Simulation summary

Crystal; System; Method; Remark; ¹¹⁵In quadrupole coupling C_Q (eQV_zz/h) [MHz]; Asymmetry parameter η of the electric field gradient tensor
a-InGaZnO4; "In atom (bonded to 6 O; 2.92 Å from the defect) at interstitial H (charge +1; as a hydroxyl; nearest metals Ga at 2.5 Å, Zn at 2.5 Å, Zn at 2.7 Å, Ga at 2.7 Å and Ga at 2.8 Å)"; r2SCAN; "such values missed their lab check, which had only other elements; a learned potential made the glass; includes a lasting rearrangement of the glass"; 210; 0.36